Calculated properties

According to RS-DDH+SOC, the strontium hafnium selenide Sr2HfSe4 (Pbam) has a theoretical band gap of 1.97 eV.

At the r2SCAN meta-GGA level, kesterite-type SnZnCu2Se4 (under biaxial strain of -0.5% in the (100) plane) shows a unit-cell edge length c of 11.33 Å, a crystal density of 5.655 g/cm^3, a mean nearest-neighbor separation of 2.437 Å, a shortest bond length from Sn to its first coordination sphere of 2.582 Å, a largest Sn–ligand distance in the first coordination shell of 2.582 Å and a perpendicular strain ε⊥ along the (100) normal of 0.618 %. Experiment gives unstrained SnZnCu2Se4 (I-4) a = 5.702, c = 11.352 Å (powder). Experiment gives unstrained SnZnCu2Se4 (tetragonal, I-4) a density of 5.68 g/cm³ (experimental).